Within PBEsol, potassium lithium copper oxide (KLi₂CuO₂) [I4/mmm, tetragonal] (remark: doubtful) is found to have a direction-averaged hole mass mh (harmonic mean) of 2.232 m0.

Within HSE06, dititanium carbide [P4₂/mnm, tetragonal] (lattice parameters set to Zr₂C values) is found to have a mean density of states in a window of roughly ±0.2 eV centred on EF of 0.609 states/eV per atom.

Within PBEsol, molybdenum mononitride [P6₃/mmc, hexagonal] (biaxial ε∥ = +2.4%, (112̄0) plane) is found to have a mean density of states in a window of roughly ±0.2 eV centred on EF of 0.407 states/eV per atom, an elastic strain energy of 27.59 meV per atom and an average in-plane normal stress (+ tensile, − compressive) of 17.99 GPa.

double perovskite barium zinc tungstate ((110) in-plane biaxial strain of +3.6%, no out-of-plane cell relaxation) was studied in PBEsol, where its elastic strain energy equals 31.55 meV per atom and its average in-plane normal stress (+ tensile, − compressive) equals 9.668 GPa.